Calculated properties

Calculations on CrCoB2 (Amm2) with DFT (PBEsol) yield a net spin moment of 0.00 μB per atom.

With r²SCAN+rVV10, we obtain for LiYSiSe4 (P21) a net spin moment of 0.00 μB per atom.

Calculations on CoGaAl2 (P42/mnm, no. 136) with DFT (PBE) yield a net spin moment of 0.00 μB per atom.

With DFT (r2SCAN), we obtain for lithium borofluoride (LiBF4) (I41/a, no. 88) a net spin moment of 0.00 μB per atom.